DFT results

(2×1)-reconstructed Si(100) carrying one H on every dimer atom, etch step H2O2(g) → H2O (near the surface, with no covalent bond to it) + O (on its neighbour Si), with the surface's Si-Si parted (the first reaction of H2O2 near the C-Si dimer bond of (*Si)2(*SiH)CH; C in place of the reacting Si atom), 1.18 nm² cell / HSE06-D3(BJ)//r2SCAN+rVV10 (remark: r2SCAN+rVV10 missed its lab check on barriers; another bond may react more easily) / barrier height measured from the adsorbed state: 0.95 eV / transition state energy with respect to the separated reactants: 0.61 eV / reverse activation energy: 2.51 eV / overall barrier (largest rise from any state to a later one): 0.95 eV
amorphous SiO2 with 4.1 OH per 100 Å² of surface, reaction O-H* + Mo(C6H6)2 → O-Mo(C6H6)(C6H6·H)* at a full inhibitor layer of (dimethylamino)trimethylsilane (bound by SiMe3(NMe2) + H* → SiC3H9* + C2H7N; 2.8 per nm²), less one molecule per cell,, 1.45 nm² cell / ωB97M-V//r2SCAN+rVV10 (remark: not checked against measurements; one patch of a glass that a learned potential made; the slab has a lower form) / barrier height measured from the adsorbed state: 2.60 eV
H/Si(110) surface, H-covered everywhere but the reaction site, reaction GeCl2(g) → GeCl2* (addition to dangling bonds; the Ge atom bridges the two sites) at two bonded surface atoms (bare Ge and bare Ge), 1.25 nm² cell / rev-vdW-DF2//r2SCAN+rVV10 (remark: r2SCAN+rVV10 missed its lab check on barriers; a barrierless path may exist) / ΔE‡ (from the adsorbed state): 0.23 eV / ETS relative to separated reactants: -0.55 eV / reverse activation energy: 0.10 eV